Simulation summary

Q: What does r2SCAN give for vacancy-assisted sodium migration in AlSc [No. 221] (occupying the Al lattice site, associated with a missing Al atom)?
A: The QTAIM (Bader) net atomic charge of Na at the saddle point is 0.66 e, the m_Na at the TS is 0 Bohr magnetons, the V_rel (saddle point) is 19.4 Å3, the d_min(Na-Sc) at the TS is 2.96 Å and the d_min(Na-Al) at the TS is 3.17 Å.